Formula, Space group, System, Theory, Remark, Mass-weighted displacement ΔQ between charge states +1 and 0 [amu^½ Å], Largest shift in atomic position between the relaxed +1 and 0 charge states [Å]
4H-carborundum, "P6₃mc, #186", "interstitial carbon adjacent to magnesium substituting for silicon (Cᵢ–Mg_{Si}), quasi-cubic (k) Si site, total magnetic moment 1 μB for q = +1 and 0 μB for q = 0, metastable configuration for q = +1", DFT (r2SCAN), one charge would lose its carrier to a band, 0.67, 0.09